{"formula": "Ti4AuZnC2", "sg": "P-6m2", "case": "nitrogen incorporated on the carbon sublattice (N_C), 1 in 8", "xc": "DFT-HSE06", "remark": "doubtful: it includes the strain energy of another functional's geometry", "substitution energy [eV]": -2.0}